Within r2SCAN and PBEsol+U, La6MnGe2S14 in P3 is found to have a high-frequency relative permittivity of 7.35, an ε_ionic of 10.1, an index of refraction of 2.71, a birefringence Δn of 0.015, a below-bandgap Fresnel reflectance of 0.212 and an electronic contribution to the polarizability of 88.6 Å³ per formula unit.
Within HSE06 hybrid DFT, Bi2NiAlO6 in R3 is found to have a high-frequency relative permittivity of 7.45, an index of refraction of 2.73, a birefringence Δn of 0.384, a below-bandgap Fresnel reflectance of 0.215 and an electronic contribution to the polarizability of 19.2 Å³ per formula unit.